According to PBEsol, tetragonal MoCrN in P4/nmm (constrained to the NbCrN lattice) has a calculated band gap of 0.00 eV.
At the HSE03 level, trigonal Pd2In3 in P-3m1 shows a calculated band gap of 0.00 eV.